RbKMoS4 (rubidium potassium molybdenum sulfide) (P21/m) by r2SCAN+rVV10 => effective mass of electrons 2.00 mₑ
Y2NiPtO6 (yttrium nickel platinum oxide) (P21/c) by r2SCAN+U => effective mass of electrons 2.90 mₑ
Ba1 Ga1 H1 Si1 (P3m1) by r²SCAN => effective mass of electrons 0.36 mₑ
BaZnS2 (barium zinc sulfide) (Pnma) by r2SCAN+rVV10 => effective mass of electrons 0.46 mₑ
C6H4IN3 (P21/c) by r2SCAN+rVV10 => effective mass of electrons 2.30 mₑ
Ca2ZnHfS5 (calcium zinc hafnium sulfide) (Cmc21) by r²SCAN => effective mass of electrons 0.53 mₑ
Ba3Ga2HfO8 (barium gallium hafnium oxide) (P-3m1) by r²SCAN => effective mass of electrons 0.44 mₑ
C10H11ClN2O2S (P-1) by r2SCAN+rVV10 => effective mass of electrons 12.00 mₑ
AlTiW2O8 (P-1) by r2SCAN+U => effective mass of electrons 3.70 mₑ
Mg2VCl6 (C2/m) by r2SCAN+U+rVV10 => effective mass of electrons 6.10 mₑ
C14H18BrNO4S (P21) by r2SCAN+rVV10 => effective mass of electrons 32.00 mₑ
Pr3Au3Sb4 (I-43d) by r2SCAN+rVV10 => effective mass of electrons 0.28 mₑ
C13H14O6 (P-1) by r2SCAN+rVV10 => effective mass of electrons 4.00 mₑ
Ba2TiVO6 (I4/mmm) by r2SCAN+U => effective mass of electrons 0.94 mₑ
B1 Na1 P2 Rb2 (C2/m) by r2SCAN+rVV10 => effective mass of electrons 0.97 mₑ
NaTl3Pa2Te6 (sodium thallium protactinium telluride) (C2/m) by r2SCAN+rVV10 => effective mass of electrons 3.20 mₑ
Ho4 N2 S3 (C2/m) by r²SCAN => effective mass of electrons 1.00 mₑ
C12H14N2O3S3 (P-1) by r2SCAN+rVV10 => effective mass of electrons 4.70 mₑ
CH3Cl3Te (P21/c) by r2SCAN+rVV10 => effective mass of electrons 1.30 mₑ
Rb2NbSe3 (rubidium niobium selenide) (P-1) by r2SCAN+rVV10 => effective mass of electrons 2.50 mₑ
K3UI2Br6 (C2/m) by r2SCAN+U => effective mass of electrons 31.00 mₑ
Li2PbSiSe4 (Cm) by r²SCAN => effective mass of electrons 0.38 mₑ
Fr2BiCuCl6 (francium bismuth copper chloride) (Fm-3m) by r2SCAN+rVV10 => effective mass of electrons 0.40 mₑ
As2 Se2 Te1 (R3m) by r2SCAN+rVV10 => effective mass of electrons 0.15 mₑ